[DFT (r2SCAN)] boron nitride in P42/mmc, no. 131: density = 1.91 g cm⁻³, cohesion energy = 5.46 eV/atom, D(E_F) = 0.269 per eV per atom; vs lab value: BN (cubic (c-BN), F-43m): density 3.49 g/cm³; BN (zincblende, F-43m): cohesive energy 6.8 eV per atom
[DFT (r2SCAN)] Ti3Co2Cu2Sb4 in P-4m2, no. 115: density = 7.14 g cm⁻³, formation energy with respect to competing phases = 24 meV atom⁻¹, cohesion energy = 4.22 eV/atom
[DFT (r2SCAN)] Sm3ThP4 in Cmmm, no. 65: density = 6.78 g cm⁻³, formation energy with respect to competing phases = 0 meV atom⁻¹, D(E_F) = 0.22 per eV per atom
[DFT (r2SCAN)] Tl2Au4S3 in Pmmn, no. 59: density = 9.69 g cm⁻³, formation energy with respect to competing phases = -49 meV atom⁻¹, cohesion energy = 3.28 eV/atom
[r2SCAN+U] Na3SrFe2(PO4)3 in C2/c, no. 15: density = 3.59 g cm⁻³, formation energy with respect to competing phases = 30 meV atom⁻¹
[r2SCAN+rVV10] CuInGe2N4 in I-4: density = 6.57 g cm⁻³, formation energy with respect to competing phases = 44 meV atom⁻¹, cohesion energy = 4.39 eV/atom, D(E_F) = 0.01 per eV per atom
[r2SCAN+rVV10] ZnTeSeO5 in Cc, no. 9: density = 5.40 g cm⁻³, formation energy with respect to competing phases = 49 meV atom⁻¹, cohesion energy = 3.76 eV/atom
[DFT (r2SCAN)] Cr3N2 in I4/mmm: density = 6.14 g cm⁻³, formation energy with respect to competing phases = 83 meV atom⁻¹, cohesion energy = 4.61 eV/atom, D(E_F) = 0.10 per eV per atom